* monoclinic CaThI$_{6}$ [C2/m], two-dimensional structure, 2 layers: rVV10 cleavage energy E$_{cl}$ 0.27 J/m^2
* GeRhTe3 [R-3], sheet, 2 layers: rVV10 cleavage energy E$_{cl}$ 0.44 J/m^2
* monoclinic TaSnSSe$_{3}$ [Pm], two-dimensional structure, 2 layers: optPBE-vdW cleavage energy E$_{cl}$ 0.33 J/m^2
* monoclinic HfSeTe [Cm], two-dimensional structure, 2 layers: rVV10 cleavage energy E$_{cl}$ 0.40 J/m^2